First-principles data

Q: What does hybrid DFT (HSE06) give for Al3Zn2NiY3 (space group P-62m) (uniaxially strained by -1% along [0001])?
A: The theoretical band gap is 0.00 eV.

Task: estimate the r2SCAN+D3(BJ) result for Xe (space group Im-3m) (at 1 GPa).
Answer: theoretical band gap 7.02 eV
In the lab, Xe (solid, Fm-3m) at ambient pressure shows a band gap of 9.33 eV.

Task: estimate the GW (G0W0@HSE06) result for Al4CaBaSe4Te4 (space group C222).
Answer: theoretical band gap 3.48 eV

Q: What does HSEsol give for Hg5MgSe2Te4 (space group P3m1)?
A: The theoretical band gap is 0.00 eV.